| Crystal | Case | Method | Remark | Reactive adsorption energy from the gas (negative if exothermic) [eV] |
|---|---|---|---|---|
| NF<sub>3</sub> adsorbed on H-terminated Si(100)-(2×1) with one H per dimer atom | coverage 0.85 per nm², reacted: split into NF (on Si) and 2 × F (on Si), 2 F-N bonds opened | HSE06-D3//r2SCAN+rVV10 | not checked against measurements; other products may be lower | -6.84 |
| benzaldehyde adsorbed on amorphous SiO2 with 4.1 OH per nm² | coverage 0.69 per nm², reacted: its O on 1 Si, 1 of its C on 1 O, inserted into a surface bond, and in the surface 1 Si-O bond opened | ωB97M-V//r2SCAN+rVV10 | the same calculation in r2SCAN+rVV10 missed its lab check; one small patch, and a learned potential made the glass; the surface is metastable, as it has a lower form; other products may be lower | -1.48 |
| H<sub>2</sub>S adsorbed on the clean α-Al<sub>2</sub>O<sub>3</sub>(0001) surface | coverage 0.73 per nm², reacted: split into SH (on Al) and H (on O), 1 S-H bond opened | HSE06-D3//r2SCAN+rVV10 | not checked against measurements; other products may be lower | -1.69 |
| hexafluoroacetylacetone (enol) adsorbed on hydroxylated monoclinic HfO2(-111), with 2.3 terminal OH and 2.3 bridging OH per nm² | coverage 0.76 per nm², reacted: split into C5HO2F6 (on Hf) and H (on O), 1 O-H bond opened | ωB97M-V//r2SCAN+rVV10 | not checked against measurements; other products may be lower | -2.27 |